Within r²SCAN+rVV10, the reaction AsH2C(CH3)3(g) → AsHC(CH3)3* + H* (dissociative adsorption) at two top atoms that face each other across a trough (bare Si and bare Si) on H-terminated Si(110) except at the reaction site (1.25 nm² slab cell) (remark: that state lies past the path's highest saddle) is found to have a zero-point correction to the adsorption energy before reaction of 0.02 eV.
The reaction Cl* + H* → HCl(g) (recombinative desorption) at the two atoms of one dimer (Si-Cl and Si-H) on otherwise H-passivated Ge(001)-2×1 surface with Si as the topmost atomic layer (2.56 nm² slab cell) was studied in r²SCAN+rVV10 (remark: this method missed its lab check on barriers; no saddle was found), where its activation barrier equals 3.01 eV.
the reaction CH3CH(CH3)OH* → CH3CH(CH2)OH* + H* on Ru(0001) precovered with 0.6 cymene per nm² (1.59 nm² cell, cymene: p-cymene) was studied in harmonic transition-state theory on r²SCAN+rVV10//rev-vdW-DF2 (remark: the same calculation in rev-vdW-DF2 missed its lab check on clean surfaces' barriers; may be too fast, as any rise to the separated fragments isn't counted), where its log10 of the forward rate constant in s⁻¹ (200 °C) equals 6.5, its log10 of the forward rate constant in s⁻¹ (300 °C) equals 7.5 and its log10 of the forward rate constant in s⁻¹ (400 °C) equals 8.2.
Within r²SCAN with semicore states, an In atom (bonded to 5 O at 2.03 to 2.46 Å) in amorphous In-Ga-Zn-O (In:Ga:Zn = 2:1:2) (pristine structure from quench run 6) (remark: such values missed their lab check, which had only other elements; a learned potential made the glass) is found to have a quadrupole coupling C_Q of ¹¹⁵In of -328 MHz.
Within r²SCAN, decohesion between adjacent (001) planes in SiO2 [P41212, tetragonal] (α-cristobalite structure, cut between atomic planes 0.79 Å apart, with O outermost on both sides) (remark: on a k-mesh that may miss the band edges) is found to have a calculated band gap (at a rigid opening of 0.15 Å) of 6.26 eV, a calculated band gap (at a rigid opening of 0.3 Å) of 6.00 eV, a calculated band gap (at a rigid opening of 0.45 Å) of 5.57 eV, a calculated band gap (at a rigid opening of 0.6 Å) of 5.02 eV, a calculated band gap (at a rigid opening of 0.8 Å) of 4.26 eV and a calculated band gap (at a rigid opening of 1.05 Å) of 3.44 eV.
Sc incorporated on the Hf sublattice (Sc_Hf) in o-HfO2 [Pca21, orthorhombic] (charge 0, spin 1/2, about C1 symmetry, nucleus: O with 1 Sc at 2.16 Å and 2 Hf at 2.24 to 2.25 Å, with the most spin) was studied in r²SCAN on HSE06 geometries (remark: a lower, rearranged state exists; the electron may be partly the host's own), where its quadrupole coupling eQVzz/h of ¹⁷O equals -11.9 MHz and its net spin on the atom (in its Voronoi cell) equals 0.715 electrons.
a single Ir adatom at a B step (with a triangular microfacet), with Co in every second site of its edge, of Ir(111) was studied in transition-state theory on RPBE with PBEsol's prefactor (remark: the same calculation in r2SCAN+rVV10 missed its lab check on barriers; the adatom is metastable, as it's lower once it enters or rearranges the surface; the added element's arrangement is assumed; the prefactor is assumed, and may be tenfold off), where its rate per path of descending the step by exchange (25 °C) equals 1.4e+08 s⁻¹, its rate per path of descending the step by exchange (100 °C) equals 1e+09 s⁻¹, its rate per path of descending the step by exchange (250 °C) equals 9.6e+09 s⁻¹ and its rate per path of descending the step by exchange (400 °C) equals 3.4e+10 s⁻¹.
The Rh interstitial (Rh_i) in 4H-SiC [P63mc, hexagonal] (4H polytype, charge 0, spin 1/2, about C1 symmetry, nucleus: C with 4 Si at 1.81 to 2.03 Å and 1 Rh at 2.18 Å, 3.34 Å from the atom with the most spin) was studied in HSE06, where its principal ¹³C hyperfine value (smallest in size) equals -0.58 MHz, its principal ¹³C hyperfine value (middle in size) equals -1.95 MHz, its principal ¹³C hyperfine value (largest in size) equals 9.84 MHz and its core-polarization part of the isotropic ¹³C hyperfine coupling equals -3.98 MHz.